Within LDA (VWN), orthorhombic Ca3Zn2Cd2 (Immm) is found to have a density of states within about 0.4 eV of the Fermi level of 0.679 states/eV per atom.